Compound; Space group; System; Theory; True shear stress (at 1.4% shear strain) [GPa]; True shear stress (at 3.5% shear strain) [GPa]; True shear stress (at 7% shear strain) [GPa]; True shear stress (at 10.5% shear strain) [GPa]; True shear stress (at 14% shear strain) [GPa]; True shear stress (at 17.5% shear strain) [GPa]
silicon; Fd-3m, #227; ordered alloy with Be on 1 of 16 Si sites, charge-neutral Si15Be cell with F-43m symmetry, sheared on the (111) plane in the [11-2] direction, remaining stresses relaxed to zero; r²SCAN; 0.54; 1.20; 2.49; 3.74; 5.02; 6.15